HSE06 ΔSCF on r2SCAN+rVV10 geometries predicts that a C atom (in a molecule with no bond to the surface; bonded to H, 2 C and Co; one of 5 alike) of intact adsorbed CoCp(CO)2 on hydroxylated α-cristobalite SiO2(101) (single silanols, 4.9 OH/nm²) (coverage 0.61 per nm²) (remark: not checked against measurements) has a core-level C 1s binding-energy shift (relative to C bonded to H, 2 C and Co in gaseous CoCp(CO)2) of -0.05 eV.

HSE06 on r2SCAN+rVV10 geometries gives cerium-doped tetragonal-phase Hf0.5Zr0.5O2 (P42/nmc), doping level 18.8% of cation sites (stress-free, one quasi-random Hf13Zr13Ce6O64 cell) (remark: the same calculation in r2SCAN+rVV10 missed its lab check; the tetragonal cell is distorted, and is tetragonal only on average) an energy relative to the polar Pca21 phase of 14.0 meV per formula unit.